| formula | case | method | remark | result |
|---|---|---|---|---|
| the reaction N2H4* → 2 NH2* on Ir(111) precovered with 7.8 F per nm² | 1.03 nm² cell | harmonic transition-state theory on rev-vdW-DF2 | this method missed its lab check on clean surfaces' barriers; any barrier to entering the layer is left out | log10 of the reaction probability per collision from the gas (300 °C, if the layer doesn't block it) 0.0 |
| reaction HCOOH* → HCOO* + H* on Ru(10-15) precovered with 1.2 DMPD per nm² | 1.69 nm² cell, dmpd: 2,4-dimethylpentadienyl | harmonic transition-state theory on optB88-vdW//rev-vdW-DF2 | the same calculation in rev-vdW-DF2 missed its lab check on clean surfaces' barriers; any barrier to entering the layer is left out | log10 of the reaction probability per collision from the gas (300 °C, if the layer doesn't block it) 0.0 |
| RhCl(PF3)2(ads) → Rh(PF3)2(ads) + Cl(ads) on Rh(211) at an Al precoverage of 5.6 nm⁻² | 1.78 nm² cell | harmonic transition-state theory on RPBE//rev-vdW-DF2 | may be too fast, as any rise to the separated fragments isn't counted | log10 of the reaction probability per collision from the gas (300 °C) 0.0 |
| the reaction SiH3N(CH3)2* → N(CH3)2* + SiH3* on Co/Si-terminated CoSi(100) precovered with 4.3 PF3 per nm² | 1.17 nm² cell | harmonic transition-state theory on optB88-vdW//rev-vdW-DF2 | the same calculation in rev-vdW-DF2 missed its lab check on clean surfaces' barriers; only an estimate, as no saddle converged; may be too fast, as any rise to the separated fragments isn't counted | log10 of the reaction probability per collision from the gas (300 °C, if the layer doesn't block it) -15.4 |
| reaction Mo(PhMe)2* → Mo(PhMe)* + PhMe* on Mo(110) precovered with 1.1 PhMe per nm² | 1.75 nm² cell | harmonic transition-state theory on rev-vdW-DF2 | this method missed its lab check on clean surfaces' barriers; the barrier may be far too high, as the path may not begin at the reactant's lowest pose; the path may rise further; any barrier to entering the layer is left out; only an estimate, as no saddle converged; may be too fast, as any rise to the separated fragments isn't counted | log10 of the reaction probability per collision from the gas (300 °C, if the layer doesn't block it) 0.0 |
| the reaction Cu(P(CH3)3)(Cp)* → Cu(cyclo[CCHCHCHCH])(P(CH3)3)* + H* on Al-terminated θ-CuAl2(001) precovered with 2.7 CH3CH(CH2)CH3 per nm² | 1.83 nm² cell | harmonic transition-state theory on optB88-vdW//rev-vdW-DF2 | the same calculation in rev-vdW-DF2 missed its lab check on clean surfaces' barriers; the barrier may be far too high, as the path may not begin at the reactant's lowest pose; the surface itself rearranges; the search may have missed a lower arrangement of the layer; may be too fast, as any rise to the separated fragments isn't counted | log10 of the reaction probability per collision from the gas (300 °C, if the layer doesn't block it) 0.0 |
| the reaction Si3H8* → SiH3SiHSiH3* + H* on Si-terminated Mo3Si(110) precovered with 3.7 PF3 per nm² | 1.35 nm² cell | harmonic transition-state theory on r²SCAN+rVV10//rev-vdW-DF2 | the same calculation in rev-vdW-DF2 missed its lab check on clean surfaces' barriers; the barrier may be too high, as the path starts above the reactants' lowest state; the layer rearranges into a higher form than its reference, and a lower one may exist | log10 of the reaction probability per collision from the gas (300 °C, if the layer doesn't block it) -0.5 |
| Al(C2H5)3* → Al(C2H5)2* + C2H5* on Al-terminated Al3Ti(110) with 17.1 preadsorbed Al atoms/nm² | 1.4 nm² cell | harmonic transition-state theory on RPBE//rev-vdW-DF2 | the surface itself rearranges; may be too fast, as any rise to the separated fragments isn't counted | log10 of the reaction probability per collision from the gas (300 °C) -8.3 |